Simulation summary

BEEF-vdW on rescaled rev-vdW-DF2 geometries gives atomic nitrogen occupying a subsurface interstice of the stepped Rh(211) facet (1.4 N atoms/nm², lowest-energy site within 2.15 Å below the surface) (remark: the same calculation in rev-vdW-DF2 missed its lab check on pure metals) a ΔE_abs for NH3(g) → N(abs) + 3/2 H2(g) (negative if exothermic) of 1.55 eV and an energy with respect to surface-adsorbed N of 1.24 eV.